- Pt₈Cr₂W (No. 71): r2SCAN maximum ρλ over the transport axes 27.7 ×10⁻¹⁶ Ω m²
- Sc₈CTe₃S₃ (No. 166): r2SCAN maximum ρλ over the transport axes 73.6 ×10⁻¹⁶ Ω m²